Simulation summary

crystal; symmetry; system; theory; result
WSi₂; I4/mmm; freestanding NW (wire axis ∥ [100], D = 1.26 nm), 30 atoms per unit cell, composition W₁₀Si₂₀; r2SCAN meta-GGA; "N_broken/N_bulk for bonds no longer than 3.13 Å in the ideal cut 21 %; fraction of undercoordinated atoms in the ideal bulk-cut structure 57 %"
Pt; Fm-3m; free-standing 1.95 nm diameter [110] nanowire, 55 atoms per repeat; DFT (PBEsol); "N_broken/N_bulk for bonds no longer than 3.32 Å in the ideal cut 13 %; fraction of undercoordinated atoms in the ideal bulk-cut structure 42 %"
NiSi; Pnma; freestanding NW (wire axis ∥ [010], D = 0.43 nm), 4 atoms per unit cell, composition Ni₂Si₂; r2SCAN meta-GGA; "N_broken/N_bulk for bonds no longer than 2.72 Å in the ideal cut 56 %; fraction of undercoordinated atoms in the ideal bulk-cut structure 100 %"
CoSi₂; Fm-3m; freestanding NW (wire axis ∥ [100], D = 1.04 nm), 36 atoms per unit cell, composition Co₁₂Si₂₄; r2SCAN meta-GGA; "N_broken/N_bulk for bonds no longer than 2.76 Å in the ideal cut 21 %; fraction of undercoordinated atoms in the ideal bulk-cut structure 64 %"